formula; space group; system; theory; directionally averaged hole effective mass (harmonic mean) [m₀]; strain energy [meV/atom]; uniaxial stress (tension positive) [GPa]
Al2GaN4Y; C2/m; -0.5% uniaxial strain along [100]; DFT (r2SCAN); 0.480; 0.341; -2.098